Calculated properties

1. amorphous SiO₂ with 4.1 F atoms/nm², C atom (in C4H8O; bonded to 2 H and 2 C; one of 2 alike) of reacted butanal (inserted into a surface Si-O bond), areal coverage of 0.69 per square nanometer: HSE06 ΔSCF on r²SCAN+rVV10 geometries (remark: its lab check passed, but had no case like this; one small patch, and a learned potential made the glass; the surface is metastable, as it has a lower form; other products may be lower) C 1s binding energy (referenced to the vacuum level of the adsorbate-free surface, calibrated to one measured line) 290.39 eV